DFT results

1. AgGeSeS<sub>2</sub> in C2/m, #12: r²SCAN+rVV10 elastic constant (C11) 32.4 GPa, elastic constant (C12) 11.6 GPa, elastic constant (C13) 10.5 GPa, elastic constant (C22) 101 GPa, elastic constant (C23) 27.5 GPa, elastic constant (C33) 36.2 GPa
2. Co<sub>3</sub>Cr<sub>4</sub>(PO<sub>4</sub>)<sub>6</sub> in P-1, #2: r²SCAN+U net magnetic moment 0.00 μB per atom
3. YHf<sub>2</sub>Pd<sub>9</sub> in P4/mmm, #123: r2SCAN interband ε2 (3 eV) 24, interband ε2 (5 eV) 9.1
4. Mg4Pd3As in R-3m: r2SCAN colour CIELAB (L*) 84, colour CIELAB (a*) -2, colour CIELAB (b*) 4, colour CIELAB (C*) 5
5. ScTaRh<sub>2</sub> in P4/mmm, #123: r2SCAN nearest neighbours (Ta–Rh) 2.76 Å, nearest neighbours (Sc–Rh) 2.79 Å
6. SrCrTi(PO<sub>4</sub>)<sub>3</sub> in R3c, #161: HSE06 computed band gap 3.91 eV
7. Pa<sub>2</sub>GeSbH<sub>2</sub> in P-3m1, #164, 121Sb Mössbauer spectroscopy: r2SCAN isomer shift against InSb (Sb) 1.02 mm/s, quadrupole coupling (Sb) -0.03 mm/s, field gradient Vzz (Sb) 0.058 ×10²¹ V/m², field gradient's asymmetry (Sb) 0.00
8. Na<sub>2</sub>AgNiF<sub>6</sub> in P2<sub>1</sub>/c, #14: r²SCAN+U site moments (Ag) -0.53 μB, site moments (Ni) 1.67 μB